Computed values

Crystal; Space group; System; Method; Calculated energy band gap [eV]
Sn2P2S6; Pc; on the r2SCAN structure; QSGW; 3.6
Na₂CdGe₂Se₆; Cc; -; r2SCAN0; 3.5